Compound & Case & Method & Remark & Core-level O 1s binding energy (from the vacuum level of the adsorbate-free surface, calibrated to one measured line) [eV] & Core-level O 1s binding-energy shift (relative to the substrate's own line) [eV] & Initial-state part of the O 1s shift (relative to the substrate's own line) [eV] & Final-state (screening) part of the O 1s shift (relative to the substrate's own line) [eV] \\
\hline
bare bixbyite In2O3(111) & O atom (bonded to C, and to In of the surface; accepting an H bond from O) of intact adsorbed acetylacetone (enol), coverage 0.56 per nm² & r2SCAN ΔSCF on r2SCAN+rVV10 geometries & at best metastable, as a reacted form is lower & 536.22 & 1.28 & 0.15 & 1.13 \\